DFT results

Calculations on the reaction SbCl3(g) → SbCl2* + Cl* (dissociative adsorption) at the two atoms of one dimer (bare Si and bare Si) on otherwise hydrogen-covered silicon (001)-(2×1) surface (2.36 nm² cell) with r2SCAN+rVV10 yield a ZPE contribution to the adsorption energy of the precursor state before reaction of 0.01 eV and a ZPE(product) − ZPE(separated reactants) of 0.04 eV.